Computed values

| Compound | Symmetry | System | Theory | Remark | Computed band gap [eV] | experiment |
|---|---|---|---|---|---|---|
| C6I6 | P21/c | - | HSE06+D3 | - | 2.13 | - |
| AlB$_5$N$_3$Sb$_3$ | Amm2 | in the unit cell of AlB$_5$N$_3$As$_3$ | HSE06 | - | 0.00 | - |
| ordered Mg$_{0.5}$Cd$_{0.5}$CoNiIn | P-4m2 | under an applied pressure of 8 GPa | HSE06 | - | 0.00 | - |
| NiCuAl | Imma | under an applied pressure of 6 GPa | HSE06 | - | 0.00 | - |
| rock-salt YN | Fm-3m | -1% uniaxial strain along [001] | HLE17 | - | 0.69 | unstrained YN (Fm-3m): band gap = 1.5 eV |
| CoCuSn$_6$ | R-3 | - | PBEsol | - | 0.00 | - |
| ordered CsMgZn$_3$As$_{1.5}$P$_{1.5}$ | Fmm2 | Fmm2 chemical order, 57% hetero-pairs | TASK | - | 1.11 | - |
| ordered Ga$_{0.5}$Al$_{0.5}$P$_{0.5}$As$_{0.5}$ | P3m1 | (0001) in-plane biaxial strain of +3% | DD-PBE0 | - | 1.24 | - |
| RuTe$_5$ | Cmmm | - | AM05 | - | 0.00 | - |
| La2AsN | P4/mmm | - | r2SCAN+D3(BJ) | - | 0.00 | - |
| V10NbW | P2/m | - | HSE06 | - | 0.00 | - |
| VMnCoPd | Pmmm | on the lattice of VMnCoNi | r2SCAN | doubtful: it relaxed to a cell whose proportions differ from the given one's by over 8% | 0.00 | - |